First-principles data

r²SCAN predicts that the (01$\bar{1}$8) facet of Ni$_{2}$Fe$_{3}$ [R$\bar{3}$m, #166] has a surface energy of 2.26 J/m2.